Computed values

DFT-PBEsol gives ScInO₃ (scandium indium oxide) (No. 161) a formation enthalpy of -2.59 eV per atom. DFT (LDA) gives Nb₃ZrN₄ (niobium zirconium nitride) (No. 12) a formation enthalpy of -1.83 eV per atom. DFT-PBEsol gives double perovskite O₆Sr₂TeZn (No. 87) a formation enthalpy of -2.12 eV per atom. PW91 gives cubic perovskite PbSnO3 (Pm-3m) (remark: doubtful: it includes the strain energy of another functional's geometry) a formation enthalpy of -1.36 eV per atom.